Simulation summary

[r2SCAN meta-GGA] InGaZnO4 (amorphous, low density, 5.24 g/cm³), In atom (bonded to 4 O; 3.17 Å from the defect) at an O vacancy holding one H (charge -1; as H on metal; the missing O was bonded to 1 In, 2 Ga and 1 Zn; nearest metals Zn at 1.6 Å, In at 2.0 Å, Ga at 2.3 Å, In at 3.2 Å and Ga at 3.4 Å) (remark: not checked against measurements; a learned potential made the glass; it may ionize in a larger cell; metals trap two of the electrons, and in HSE06 such forms are almost never as stable as charge +1; without the cell's charged background, about 0.2 eV higher per unit of positive charge; with the core hole its sign may differ): initial-state indium 1s core-electron binding energy minus its mean value in the film without defects = 0.34 eV, In 1s binding energy shift in the initial-state approximation, relative to the same atom without the defect = 0.17 eV